First-principles data

Task: estimate the transition-state theory on r2SCAN+rVV10 result for SnCl4 adsorbed on a-Si3N4 surface bearing 4.3 NH2 groups and 4.3 NH groups per nm² (1.16 nm² cell) (remark: not checked against measurements; one patch of a glass that a learned potential made; the slab has a lower form).
Answer: Arrhenius desorption activation energy of the intact molecule at 250 °C 1.49 eV, log10 of the pre-exponential for desorption of the adsorbed molecule without reaction, in s⁻¹, at 250 °C 17.9, log10 of the rate coefficient for molecular desorption in s⁻¹ at 150 °C 0.1, log10 of the rate coefficient for molecular desorption in s⁻¹ at 250 °C 3.5, log10 of the rate coefficient for molecular desorption in s⁻¹ at 350 °C 5.8 and log10 of the rate coefficient for molecular desorption in s⁻¹ at 450 °C 7.5

Q: What does transition-state theory on r2SCAN+rVV10 give for tetrakis(ethylmethylamido)hafnium adsorbed on a full inhibitor layer of butanethiol (bound by BuSH → C4H9* + S* + ½ H2; 2.7 per nm²), less one molecule per cell, on bare W(110) (1.48 nm² cell) (remark: not checked against measurements; with estimated vibrations)?
A: The Arrhenius desorption activation energy of the intact molecule at 250 °C is 1.15 eV, the log10 of the pre-exponential for desorption of the adsorbed molecule without reaction, in s⁻¹, at 250 °C is 20.4, the log10 of the rate coefficient for molecular desorption in s⁻¹ at 150 °C is 6.7, the log10 of the rate coefficient for molecular desorption in s⁻¹ at 250 °C is 9.3 and the log10 of the rate coefficient for molecular desorption in s⁻¹ at 350 °C is 11.1.

Task: estimate the transition-state theory on rev-vdW-DF2//r2SCAN+rVV10 result for N,N-dimethylaniline adsorbed on amorphous SiO2 with 4.1 OH per nm² (1.45 nm² cell) (remark: not checked against measurements; one patch of a glass that a learned potential made; the slab has a lower form).
Answer: Arrhenius desorption activation energy of the intact molecule at 250 °C 0.90 eV, log10 of the rate coefficient for molecular desorption in s⁻¹ at 150 °C 6.9, log10 of the rate coefficient for molecular desorption in s⁻¹ at 250 °C 8.9, log10 of the rate coefficient for molecular desorption in s⁻¹ at 350 °C 10.3 and log10 of the rate coefficient for molecular desorption in s⁻¹ at 450 °C 11.3

Task: estimate the transition-state theory on HSE06-D3(BJ)//r2SCAN+rVV10 result for bis(cyclopentadienyl)dimethylhafnium adsorbed on a full inhibitor layer of trimethoxy(propyl)silane (bound by Si(nPr)(OMe)3 + H* → SiC5H13O2* + CH4O; 2.5 per nm²) on non-crystalline HfO2 with 6.7 surface OH groups per square nanometer (1.19 nm² cell) (remark: not checked against measurements; one patch of a glass that a learned potential made; with estimated vibrations).
Answer: Arrhenius desorption activation energy of the intact molecule at 250 °C 0.62 eV, log10 of the rate coefficient for molecular desorption in s⁻¹ at 150 °C 10.4, log10 of the rate coefficient for molecular desorption in s⁻¹ at 250 °C 11.9 and log10 of the rate coefficient for molecular desorption in s⁻¹ at 350 °C 12.8

Q: What does transition-state theory on optB88-vdW//r2SCAN+rVV10 give for (cyclopentadienyl)tris(dimethylamido)hafnium adsorbed on a full inhibitor layer of methanethiol (bound by MeSH → CH3S* + ½ H2; 6.3 per nm²), less one molecule per cell, on Ru(0001) (clean surface) (1.57 nm² cell) (remark: not checked against measurements; with estimated vibrations)?
A: The Arrhenius desorption activation energy of the intact molecule at 250 °C is 0.77 eV, the log10 of the rate coefficient for molecular desorption in s⁻¹ at 150 °C is 9.9, the log10 of the rate coefficient for molecular desorption in s⁻¹ at 250 °C is 11.7 and the log10 of the rate coefficient for molecular desorption in s⁻¹ at 350 °C is 12.9.

Q: What does transition-state theory on rev-vdW-DF2//r2SCAN+rVV10 give for trichloro(cyclopentadienyl)hafnium adsorbed on non-crystalline Al2O3 with 7.2 surface OH groups per square nanometer (1.11 nm² cell) (remark: not checked against measurements; includes a surface proton's move; one patch of a glass that a learned potential made; the slab has a lower form)?
A: The Arrhenius desorption activation energy of the intact molecule at 250 °C is 1.42 eV, the log10 of the rate coefficient for molecular desorption in s⁻¹ at 150 °C is 2.0, the log10 of the rate coefficient for molecular desorption in s⁻¹ at 250 °C is 5.2, the log10 of the rate coefficient for molecular desorption in s⁻¹ at 350 °C is 7.4 and the log10 of the rate coefficient for molecular desorption in s⁻¹ at 450 °C is 9.0.